HSE predicts that CaTl₂Br₄ (C2/m, #12) has a mean Tl–neighbor distance (8 nearest neighbors) of 3.516 Å.